First-principles data

DFT-r2SCAN run on NbMoRuCo [F-43m], +2.4% uniaxial strain along [111], other dimensions held finished: net magnetic moment = 0.76 μB/atom
BEEF-vdW run on tetragonal MnRb2H4 [I4/mmm, no. 139] (remark: not the ground state; doubtful: it relaxed to a cell whose proportions differ from the given one's by over 8%) finished: net magnetic moment = 0.71 μB/atom
DFT-r2SCAN run on Gd3Te2F4 [I4/mmm] (remark: doubtful: the run may have ended in a false, metastable or unconverged electronic or spin state) finished: net magnetic moment = 2.29 μB/atom
MN12-SX run on rhombohedral FeCl2F6 [R-3, no. 148], at 6 GPa finished: net magnetic moment = 0.22 μB/atom
DFT-r2SCAN run on trigonal PtIrBaO6 [P312, no. 149] finished: net magnetic moment = 0.33 μB/atom
MS-B86bl run on monoclinic NiCr3P4 [Pm, no. 6] finished: net magnetic moment = 0.28 μB/atom
DFT-r2SCAN run on Ta5WFe4 [P4/mmm], at 3 GPa finished: net magnetic moment = 0.40 μB/atom
DFT-HSE06 run on rhombohedral RhNiF6 [R-3, no. 148] finished: net magnetic moment = 0.38 μB/atom
r²SCAN+D3(BJ) run on trigonal copper(I) hexafluoroantimonate (CuSbF6) [P3m1, no. 156] finished: net magnetic moment = 0.08 μB/atom
DFT-r2SCAN run on MnGa4 [Im-3m], +2% biaxial strain in the (110) plane (remark: not the ground state) finished: net magnetic moment = 0.18 μB/atom
PBEsol+U run on monoclinic Mo2MnMgO8 [P2, no. 3] finished: net magnetic moment = 0.42 μB/atom
DFT (LDA) run on wurtzite manganese telluride, +2% biaxial strain in the (10-10) plane, other dimensions held (remark: not the ground state) finished: net magnetic moment = 2.46 μB/atom
BLYP run on orthorhombic VCa2O4 [Pbam, no. 55], spins ferromagnetic finished: net magnetic moment = 0.14 μB/atom
v2-sregTM run on cubic Ru2CoSb [Fm-3m, no. 225], +3% biaxial strain in the (111) plane finished: net magnetic moment = 0.52 μB/atom
MS0 run on orthorhombic GaCo5 [Cmmm, no. 65], spins ferromagnetic finished: net magnetic moment = 1.22 μB/atom
DFT-PBEsol run on Sr2NiTeO6 [Immm], spins up-up-down finished: net magnetic moment = 0.07 μB/atom